DFT results

Q: What does HSE give for Cd2MgTe3 (Imm2) (temperature: 300, grain: 20)?
A: The κL along c at 300 K (HSE06, phonon BTE) is 5.46 W/(m·K).

Task: estimate the r²SCAN result for a (111)-oriented surface of AlCu (Pm-3m).
Answer: vacuum work function 4.60 eV

Task: estimate the r²SCAN result for MgNd2Ge2 (P4/mbm).
Answer: modulus of rigidity (G) 53 GPa and Young's modulus E 126 GPa

Task: estimate the r2SCANh result for Zn3V2O8 (Cmce).
Answer: static εr 13.0